Simulation summary

[harmonic transition-state theory on RPBE//rev-vdW-DF2] the reaction CHOH* → HCO* + H* on Si-terminated MnP-type RhSi(011) (axes b < a < c): log10(k_1/s⁻¹), forward step, T = 200 °C = 10.2, log10(k_1/s⁻¹), forward step, T = 300 °C = 10.8, log10(k_1/s⁻¹), forward step, T = 400 °C = 11.1, 300 °C reverse rate constant per site at unit coverages, log10(k/s⁻¹) = 7.2
[harmonic transition-state theory on RPBE//rev-vdW-DF2] HI_ads → H_ads + I_ads on the (111) surface of molybdenum: log10(k_1/s⁻¹), forward step, T = 200 °C = 11.7, log10(k_1/s⁻¹), forward step, T = 300 °C = 12.0, log10(k_1/s⁻¹), forward step, T = 400 °C = 12.1, 300 °C reverse rate constant per site at unit coverages, log10(k/s⁻¹) = -9.2, log10 of the probability of reaction per surface impingement from the gas at 300 °C = -1.6